{"formula": "L12 PtFe3", "sg": "Pm-3m", "case": "Sb dopant on a Fe site (Sb_Fe), 1-in-24 replacement", "xc": "PBEsol", "substitutional energy [eV]": -0.06}
{"formula": "SrAg6In4", "sg": "P3", "case": "Ge substituting for In (11-fold site), 1 in 12", "xc": "r2SCAN", "substitutional energy [eV]": 0.50}
{"formula": "2H-NbS2", "case": "Ru dopant on a Nb site (Ru_Nb), 1-in-8 replacement", "xc": "LDA", "remark": "doubtful: it includes the strain energy of another functional's geometry", "substitutional energy [eV]": 1.23}
{"formula": "CdPb4Se2Te3", "sg": "Cm", "case": "I dopant on a Se site (I_Se) (next to 3 Cd and 3 Pb), 1-in-6 replacement", "xc": "PET-OMat-S (machine-learned potential)", "substitutional energy [eV]": -0.03}
{"formula": "cubic Y2O3", "sg": "Ia-3", "case": "Pd substituting for Y (site 1 of 2), 1 in 16", "xc": "HSE06", "remark": "doubtful: it includes the strain energy of another functional's geometry", "substitutional energy [eV]": 9.37}
{"formula": "strontium aluminum niobium oxide (Sr2AlNbO6)", "sg": "Fm-3m", "case": "Be dopant on an Al site (Be_Al), 1-in-4 replacement", "xc": "PBEsol", "substitutional energy [eV]": 4.51}
{"formula": "palladium germanide (Pd2Ge)", "sg": "P31m", "case": "In dopant on a Ge site (In_Ge) (site 1 of 2), 1-in-9 replacement", "xc": "r2SCAN", "substitutional energy [eV]": 0.68}
{"formula": "La4InGa2", "sg": "R-3m", "case": "Mg substituting for In, 1 in 4", "xc": "HSE06", "substitutional energy [eV]": 0.58}
{"formula": "intermetallic NiAg4Al5", "sg": "Pm", "case": "Si dopant on an Al site (Si_Al) (site 1 of 5), 1-in-20 replacement", "xc": "r2SCAN+rVV10", "substitutional energy [eV]": 1.04}
{"formula": "GaTi4C2S", "sg": "P-6m2", "case": "Zn dopant on a Ga site (Zn_Ga), 1-in-4 replacement", "xc": "r2SCAN+SOC", "substitutional energy [eV]": 0.93}
{"formula": "A15 PtV3", "sg": "Pm-3n", "case": "Cu dopant on a Pt site (Cu_Pt), 1-in-8 replacement", "xc": "AM05", "remark": "doubtful: it includes the strain energy of another functional's geometry", "substitutional energy [eV]": 1.92}
{"formula": "Hg2Cd4SSe5", "sg": "R3", "case": "Al dopant on a Hg site (Al_Hg) (site 1 of 2), 1-in-4 replacement", "xc": "PBEsol", "substitutional energy [eV]": -0.72}
{"formula": "yttrium platinum aluminum germanide (Y2Pt3AlGe4)", "sg": "P-4m2", "case": "Si dopant on a Ge site (Si_Ge) (site 3 of 3), 1-in-16 replacement", "xc": "HSE06", "substitutional energy [eV]": -0.38}
{"formula": "WHfSi2C4", "sg": "P3m1", "case": "In dopant on a Si site (In_Si) (site 1 of 2), 1-in-8 replacement", "xc": "HSE06", "remark": "doubtful: it includes the strain energy of another functional's geometry", "substitutional energy [eV]": 2.79}
{"formula": "Zr2MnIr2NiAl2", "sg": "P-4m2", "case": "Ta substituting for Zr, 1 in 8", "xc": "HSE06", "remark": "doubtful: it includes the strain energy of another functional's geometry", "substitutional energy [eV]": -0.06}
{"formula": "SrRuSi3", "sg": "I4mm", "case": "Al substituting for Si (4-fold site), 1 in 27", "xc": "AM05", "remark": "doubtful: it includes the strain energy of another functional's geometry", "substitutional energy [eV]": 0.42}